When a single Au adatom on Ag(111) under 3% of biaxial tension is calculated with r2SCAN+rVV10, the distance to the nearest Ag atom (at the easiest hop's saddle) is 2.63 Å, the height above the clean surface's outermost atom (at the easiest hop's saddle) is 1.95 Å, the Bader charge (at the easiest hop's saddle) is -0.34 e and the magnitude of its Hirshfeld spin moment (at the easiest hop's saddle) is 0.00 μB.